First-principles data

Calculations on Na3LiH8N4 (C2) with GGA-PBEsol (remark: doubtful: the cell and its end members may not have kept one structure) yield an alloy formation enthalpy from the Fddd parent compounds NaH2N and LiH2N of 9.923 meV atom⁻¹.